DFT results

r2SCAN meta-GGA predicts that Rb2MnH6 (Fm-3m) has a largest magnetic moment from the spin density integrated over an atomic sphere of 2.39 μB.

r2SCAN meta-GGA predicts that Zr2AuZn (I4/mmm) has a magnetization M of 0.00 μ_B/atom.

r2SCAN meta-GGA gives Mg3MnN3 (Cmcm) an energy separation to the next valence band of the same spin of 0.11 eV.

r2SCAN meta-GGA gives Mg2Ni3Ge (P63/mmc) an optical absorption per unit volume of a small spherical particle in water between 400 and 700 nm of 19 μm²/μm³ and an optical absorption per unit volume of a small spherical particle in water between 700 and 1350 nm of 4.8 μm²/μm³.

r2SCAN meta-GGA gives Y3ScAl8 (R3m) a plasma frequency of 3.61 eV, a v_F,rms of 4.15 ×10⁵ m/s, a resistivity–mean free path product (ρλ) of 17.4 ×10⁻¹⁶ Ω m², a smallest intraband plasma frequency of 3.54 eV, a largest principal plasma frequency of 3.64 eV and a ρ × λ (best axis) of 17.0 ×10⁻¹⁶ Ω m².

r²SCAN+rVV10 predicts that Ba2SiSe4 (P21/m) has a mean Ba Bader volume of 27.6 Å^3, a mean Si Bader volume of 7.9 Å^3 and a mean Se Bader volume of 36.7 Å^3.

r2SCAN meta-GGA predicts that In7Ga4 (P-6m2) has a plasma frequency of 5.94 eV, a v_F,rms of 8.68 ×10⁵ m/s, a resistivity–mean free path product (ρλ) of 13.1 ×10⁻¹⁶ Ω m², a smallest intraband plasma frequency of 5.80 eV, a largest principal plasma frequency of 6.19 eV and a ρ × λ (best axis) of 11.7 ×10⁻¹⁶ Ω m².

r2SCAN meta-GGA gives Ba3AgSb2O9 (P-3m1) a magnetization M of 0.00 μ_B/atom.

GW (G0W0 from r²SCAN) gives Ba4SbPO (I4mm) a calculated minimum direct band gap of 1.53 eV, a quasiparticle renormalization factor Z at the VBM of 0.75, a CBM quasiparticle weight Z of 0.78, a calculated band-gap energy (incl. SOC) of 1.41 eV and a calculated lowest direct energy gap with spin–orbit effects of 1.41 eV.

r²SCAN+U predicts that AuCr(SO4)2 (C2/m) has a magnitude of e²qQ/h at the S site of 2.98 MHz and a highest-frequency S NQR line of 1.61 MHz.

r²SCAN+rVV10 shifted to the HSE06 gap gives Tl2InGaCl6 (R-3) a refractive index perpendicular to the c axis at 589 nm of 2.15 and a refractive index at 589 nm for light polarized along c of 2.07.

r2SCAN meta-GGA gives RhSe (R3m) a Rh-4d N(E_F) per eV per Rh atom of 0.62 and a Se-4p N(E_F) per eV per Se atom of 0.26.

r2SCAN meta-GGA predicts that GdRhIn (P-62m) has a largest magnetic moment from the spin density integrated over an atomic sphere of 7.10 μB.

r²SCAN+U gives EuCrF6 (Fm-3m) an opposite-spin valence band edge below the VBM of 2.20 eV and a width of the fully spin-polarized energy window above the CBM of 3.82 eV.

r2SCAN meta-GGA gives Mg5GaSn6 (Cmmm) a product of resistivity and electron mean free path along the least favourable axis of 14.5 ×10⁻¹⁶ Ω m².

r2SCAN meta-GGA predicts that Sr2ZnH6 (P-3m1) has a m_e* of 0.38 mₑ.